{"formula": "cubic SnGe (tin germanide)", "sg": "F-43m", "xc": "PBE", "average volume per atom [Å3/atom]": 30.1}
{"formula": "hexagonal Nb4VS8 (niobium vanadium sulfide)", "sg": "P63/mmc", "xc": "PBEsol", "average volume per atom [Å3/atom]": 17.3}